Computed values

crystal & case & functional & remark & Ru 3d5/2 core-level shift with respect to the substrate line [eV] \\
\hline
bare RuAl(110) & surface Ru atom (bonded to 6 Al and 4 Ru, and to C of the adsorbate; 0.1 Å above the adsorbate-free surface's top heavy atom; one of 2 alike) beside intact adsorbed CoCp(CO)2, coverage 1.00 per nm² & PBEsol ΔSCF on r²SCAN+rVV10 geometries & its lab check passed, but had no case like this & 0.41 \\